DFT results

trirutile-type magnesium ditantalate, -4.5% biaxial strain in the (001) plane, other dimensions held / SCAN+rVV10 / CBM effective mass 1.30 m_0
CdGePAs (Pc) / r²SCAN / CBM effective mass 0.06 m_0
silver gallium disulfide (AgGaS2) (R-3m) / r²SCAN / CBM effective mass 0.33 m_0
Sr2SnS3 (C2/c) / r²SCAN / CBM effective mass 0.63 m_0